Simulation summary

Task: estimate the DD-r2SCAN + one-dimensional multiphonon theory with HSE06 coupling result for Cd on Sn's site in rutile SnO2 in P42/mnm (net spin 1 μB at charge -1 and 0 μB at charge -2) (remark: from an extrapolated curve; other routes probably dominate; depends on where the coupling is taken; such values missed their lab check badly, and real capture can be far faster).
Answer: direct multiphonon hole capture cross-section at 300 K, charge state -2 3e-23 cm²

Task: estimate the rev-vdW-DF2 result for Si2Cl6 adsorbed on Si-terminated PtSi(011) (axes b < a < c) precovered with 3.8 CH2CHCH2 per nm² (periodic surface cell of 1.58 square nanometres) (remark: this method missed its lab check on clean surfaces).
Answer: E_ads (negative if bound) -0.61 eV and change in adsorption energy relative to the clean surface (positive = weaker binding) -0.10 eV

Q: What does rev-vdW-DF2 give for Ru(MeCp)2 adsorbed on Ru(0001) precovered with 10.1 H per nm² (periodic surface cell of 1.59 square nanometres) (remark: the search may have missed a lower arrangement of the layer)?
A: The net charge of the adsorbed species by Bader analysis is 0.06 e, the work function change upon adsorption, ΔΦ is -1.30 eV and the highest-frequency harmonic mode of the adsorbate is 3149 cm^-1.

Q: What does GGA-PBEsol give for the band of the Zr-F stretch of F bonded to two Zr (mixed with the antisymmetric Zr-F stretch of F bonded to three Zr; the lower in wavenumber of 2 such; 3 modes per cell) on fluorinated monoclinic ZrO2(-111), with 18.0 F per nm² (slab model with a cell area of 1.3 nm²) (remark: such values missed their lab check in r2SCAN+rVV10; less sure, as it couples to atoms that were held)?
A: The intensity-weighted average harmonic wavenumber is 458 cm^-1.

Q: What does DD-RSH-CAM give for the point defect Ce_Al in InAl7N8 in Cm (atomically ordered alloy, substitution at the 2a Wyckoff site, 4 neighbouring N atoms, average site–N distance 1.91 Å)?
A: The d_min(Ce–N), q = +1 is 2.14 Å, the off-center distance of the Ce dopant, charge state +1 is 0.05 Å, the d_min(Ce–N), q = 0 is 2.26 Å and the off-center distance of the Ce dopant, charge state 0 is 0.04 Å.

Q: What does HSE give for Ga on Mg's site next to N on O's site in MgO in Fm-3m (in its lowest form at each charge) (remark: the pair may not be bound; the supercell may bias an open shell's anisotropy; not checked against measurements)?
A: The algebraically smallest eigenvalue of P_ij, the elastic dipole tensor, in the +2 charge state with E_F at the valence-band edge (positive if the crystal expands) is 4.4 eV, the intermediate principal value of the elastic dipole tensor (positive = expansive) for charge state +2, Fermi level at the VBM is 6.4 eV and the largest principal value of the elastic dipole tensor in charge state +2 with the Fermi level at the VBM (positive for lattice expansion) is 6.4 eV.

Task: estimate the HSE result for the nitrogen vacancy with an added hydrogen atom near the interface of Si3N4 deposited on the polar faces of Al0.25Ga0.75N (1.2 Å into amorphous Si3N4 from interface 1 (metal-polar Al0.25Ga0.75N(0001)/Si3N4)) (remark: one site in one model; this method missed its lab check).
Answer: Fermi contact coupling of 29Si at the atom carrying the most spin, charge state +1 -420.8 MHz

Task: estimate the HSE06 on r2SCAN geometries result for a Ga atom (bonded to 4 O; 3.82 Å from the defect) at an O vacancy holding one H (charge -1; as H on metal; the missing O was bonded to 1 In and 2 Ga; nearest metals Ga at 1.6 Å, In at 1.7 Å, Ga at 2.1 Å, Ga at 3.2 Å and Ga at 3.8 Å) in amorphous indium-gallium oxide (1:2 In:Ga) (remark: such values missed their lab check; a learned potential made the glass; metals trap two of the electrons, and in HSE06 such forms are almost never as stable as charge +1).
Answer: ⁷¹Ga NMR quadrupolar coupling parameter C_Q -10.2 MHz

Task: estimate the RPBE on r2SCAN geometries result for one impact of a neutral 25 eV Ar atom on bare Ge(100) p(2x2) slab with tilted dimers (normal incidence, aimed at a point 0.1 Å from the middle of the widest gap between the top atoms, trajectory passing 1.88 Å from a Ge atom 1.6 Å below the top and 0.26 Å from a Ge atom 3.0 Å below the top, slab at 0 K, at peak force on the projectile) (remark: not checked against measurements; one trajectory, not a mean).
Answer: potential energy change ΔE_pot from the resting slab and far-off projectile 17.68 eV

Q: What does r2SCAN+rVV10 give for N on Se's site in rhombohedral Bi2Se3 in R-3m (on the 6c site with 3 Bi neighbours at a mean 2.85 Å)?
A: The d_min(N–Bi), q = -1 is 2.24 Å and the off-center distance of the N dopant, charge state -1 is 0.73 Å.

Task: estimate the PBEsol at r2SCAN's lattice result for B on Al's site next to O on N's site in wurtzite AlN in P63mc (charge -1, C1 but nearly Cs symmetry, local vibrational mode: the only one, in a phonon gap) (remark: its lab check passed, but had no case like this).
Answer: wave number within the harmonic approximation 607 cm^-1

Q: What does harmonic transition-state theory on r2SCAN+rVV10//rev-vdW-DF2 give for SiHCl3* dissociation to SiCl3* and H* on the Co/Si-terminated CoSi(100) surface at a preadsorbed PF3 coverage of 4.3 nm⁻² (periodic surface cell of 1.17 square nanometres) (remark: the same calculation in rev-vdW-DF2 missed its lab check on clean surfaces' barriers; an adsorbed state may be short-lived; the slab's lower magnetic state isn't used; may be too fast, as any rise to the separated fragments isn't counted)?
A: The log10(k_f/s⁻¹) at 200 °C is 12.9, the log10(k_f/s⁻¹) at 300 °C is 12.7 and the log10(k_f/s⁻¹) at 400 °C is 12.6.

Task: estimate the binary-encounter-Bethe (BEB) theory on Hartree-Fock orbitals with an ωB97M-V threshold result for gaseous Cu(OH)(iPr-amd) (name: (N,N'-diisopropylacetamidinato)(hydroxo)copper) (remark: not checked against measurements).
Answer: maximum total electron-impact ionization cross section 27.5 Å² and electron energy at the ionization cross section maximum 83 eV

Task: estimate the RPBE on r2SCAN geometries result for Ag impurity in Ni2Si in Pnma (chemical potentials bounded by the elemental phases or spontaneous vacancy formation, competing compounds not considered) (remark: the same calculation in r2SCAN missed its lab check).
Answer: equilibrium E_a for Ni-vacancy-assisted diffusion from the ground-state site, Ni-rich 3.17 eV and equilibrium activation energy for diffusion by the Ni vacancy mechanism, relative to its most stable site (Si-rich limit) 1.26 eV

Task: estimate the BEEF-vdW on rescaled rev-vdW-DF2 geometries result for Nb substituted for one Mo atom 4.6 Å beneath the Mo/Si-terminated tetragonal MoSi2(110) surface (remark: the same calculation in rev-vdW-DF2 missed its lab check on pure metals).
Answer: Nb-for-Mo substitution energy vs. solid niobium and molybdenum 0.22 eV

Task: estimate the r2SCAN with HSE06 band edges result for the point defect Sn_Zn in MgZn3Se4 in P-43m (atomically ordered alloy, growth limit most favourable to defect formation, tin and zinc chemical potentials of 0 and -0.79 eV, respectively, measured from the elements) (remark: not checked against measurements).
Answer: energy of formation for net charge +2 with the electron chemical potential at the VBM -1.35 eV, energy of formation for net charge +1 with the electron chemical potential at the VBM -0.19 eV, energy of formation for net charge 0 with the electron chemical potential at the VBM 1.37 eV, energy of formation for net charge -1 with the electron chemical potential at the VBM 4.58 eV, energy of formation for net charge -2 with the electron chemical potential at the VBM 7.52 eV and energy of defect formation with the Fermi level at the gap centre 1.13 eV

Q: What does HSE06 on r2SCAN geometries give for an O atom (bonded to 2 Ga and 1 Zn; 2.91 Å from the defect) at an O vacancy with one H 2.5 Å away (charge -1; as H on metal; the missing O was bonded to 2 Ga and 1 Zn; the metals nearest to the vacant site are Ga at 1.4 Å, Zn at 1.6 Å, Ga at 2.9 Å, Ga at 3.4 Å and Zn at 3.4 Å) in a-In–Ga–Zn–O with cation ratio In:Ga:Zn = 2:3:1 (remark: such values missed their lab check; a learned potential made the glass; metals trap two of the electrons, and in HSE06 such forms are almost never as stable as charge +1)?
A: The ¹⁷O quadrupole coupling constant (C_Q) is 5.83 MHz.

Task: estimate the r2SCAN+rVV10 result for the added Y atom (originally bonded to 6 F) carrying 1 CH3 (the surface has 1 F fewer) on YF3(010) carrying one additional YF3 formula unit (in-plane supercell area: 1.66 nm2).
Answer: Bader net atomic charge (NAC) of Y 2.28 e, overall QTAIM (Bader) charge of the ligands -0.68 e, outward shift of the Y atom 0.03 Å, minimum bond length of the Y atom to the surface 2.11 Å and number of bonds anchoring the yttrium atom to the surface that remain 5

Task: estimate the r²SCAN result for a Zn atom (bonded to 5 O; 3.86 Å from the defect) at an O vacancy (charge +2; the missing O was bonded to 1 In and 2 Ga; nearest metals Ga at 1.7 Å, In at 2.4 Å, Ga at 2.9 Å, Ga at 3.0 Å and In at 3.4 Å) in a-In–Ga–Zn–O with cation ratio In:Ga:Zn = 3:2:1 (remark: such values missed their lab check; a learned potential made the glass; includes a lasting rearrangement of the glass).
Answer: C_Q (e²qQ/h) of ⁶⁷Zn 20.6 MHz and quadrupolar asymmetry parameter η_Q 0.87

Task: estimate the HSE result for the S_O-In_Ga associate in beta-Ga2O3 (charge +1, spin 1/2, on the O site with 3 Ga at a mean 1.91 Å and the Ga site with 6 O at a mean 2.00 Å, about C1 symmetry, nucleus: O with 3 Ga at 1.88 to 2.06 Å and 1 In at 2.18 Å, 3.05 Å from the atom with the most spin) (remark: this charge is never the stable one).
Answer: oxygen-17 hyperfine interaction tensor eigenvalue closest to zero -6.99 MHz, intermediate-magnitude principal value of the ¹⁷O hyperfine tensor -7.23 MHz, ¹⁷O HFC principal value A_ii (greatest in magnitude) -20.1 MHz and core contribution to the ¹⁷O Fermi contact term 3.40 MHz

Q: What does r2SCAN with half a core hole give for an O atom (neighbours Ga at 1.85 Å (which has 4 O), Zn at 2.04 Å (4 O), In at 2.07 Å (5 O); 1.38 Å from the defect) at an O vacancy (charge +2; the missing O was bonded to 2 In and 1 Ga; nearest metals Ga at 2.0 Å, In at 2.4 Å, In at 2.4 Å, Zn at 3.1 Å and Ga at 3.3 Å) in a-In–Ga–Zn–O with cation ratio In:Ga:Zn = 2:1:2 (remark: such values missed their lab check; a learned potential made the glass)?
A: The E_onset(with defect) − E_onset(without defect) for the same atom's O K-edge absorption is -0.15 eV and the defect-induced shift of the same atom's O K-edge absorption centroid is 0.56 eV.

Task: estimate the HSE result for a vacancy of P next to interstitial H in zinc-blende InP in F-43m (charge +1, spin 1/2, about Cs symmetry, nucleus: P with 4 In at 2.54 to 2.56 Å, 2.56 Å from the atom with the most spin, mean of 2 alike) (remark: this charge is never the stable one; the isotropic part lacks core polarization).
Answer: isotropic ³¹P hyperfine coupling constant 126 MHz and ³¹P anisotropic hyperfine coupling constant b (A∥ = a + 2b) 22.6 MHz

Task: estimate the optB86b-vdW on r2SCAN geometries result for magnesium diffusing interstitially in TiAlN2 in I4_1/amd (ordered alloy) (remark: not checked against measurements; a lower, disordered structure isn't counted).
Answer: E_m along [001] 1.43 eV, E_m (3D) 1.43 eV, solution energy at the highest saddle point, relative to bulk Mg 9.61 eV, relative energy of the true interstitial configuration, referenced to the most stable configuration with the atom on a host site 1.13 eV and activation energy for migration as a true interstitial, with no stop on a host atom's site 0.30 eV

Q: What does optB86b-vdW on r2SCAN geometries give for vacancy-assisted iron migration in ZrN in Fm-3m (substituting for N, as a complex with a vacant N site) (remark: the same calculation in r2SCAN missed its lab check)?
A: The diffusion activation energy at constant vacancy concentration is 2.74 eV.